First-principles data

| formula | symmetry | system | method | remark | result |
|---|---|---|---|---|---|
| amorphous oxide with a metal composition of In:Ga:Zn = 3:1:2 | - | O atom (bonded to 2 In and 2 Zn at 1.95 to 2.17 Å), sample 7, generated by quenching, no defect introduced | LAK on r²SCAN geometries | such values missed their lab check; a learned potential made the glass | ¹⁷O QCC (C_Q) 1.40 MHz |
| perovskite SrTiO3 with 1 Ti replaced by Zr in a supercell of 8 formula units | - | stress-free, space group R3, pseudocubic axes a ≤ b ≤ c, single domain at 0 K and fixed strain | DFT-PBEsol | the same calculation in r2SCAN+rVV10 missed its lab check; seems to include a switch that may be irreversible; the cell is polar, so this may be a frozen ferroelectric's response; omits the quantum motion that keeps real SrTiO3 non-polar | large-signal εr (E ∥ c, ±1 MV/cm) 248; induced polarization at 1 MV/cm in the stiffer direction along the c axis 5.94 μC/cm2; U_stored (1 MV/cm, E ∥ c, stiffer polarity) 2.74 J/cm³; field-induced polarisation along c at 1 MV/cm, softer sense 37.85 μC/cm2; energy storage density at 1 MV/cm in the softer direction along the c axis 3.25 J/cm³ |
| InGaZnO4 in the amorphous phase | - | In atom (bonded to 6 O; 2.54 Å from the defect) at interstitial H (charge -1; as a hydroxyl; nearest metals Zn at 2.1 Å, Ga at 2.4 Å, In at 2.5 Å, Zn at 2.6 Å and Zn at 2.7 Å) | DFT-r2SCAN | not checked against measurements; a learned potential made the glass; metals trap two of the electrons, and in HSE06 such forms are almost never as stable as charge +1; includes a lasting rearrangement of the glass; without the cell's charged background, about 0.2 eV higher per unit of positive charge; with the core hole its sign may differ | initial-state In 1s core-level shift (CLS) from the mean In binding energy in the defect-free film 0.38 eV; In 1s binding energy shift in the initial-state approximation, relative to the same atom without the defect 0.51 eV |
| β-Ga2O3 | C2/m | C migration by the interstitial mechanism, path: the lowest for long-range travel along one line, charge 0 | DFT-HSE06 | not checked against measurements | E_mig 1.81 eV; migration volume ΔVm = ∂Em/∂P 2.2 Å^3; slope of migration energy vs. tensile biaxial strain in the (001) plane -2 meV/%; slope of the hopping barrier versus tensile strain for uniaxial loading along [100] 57 meV/% |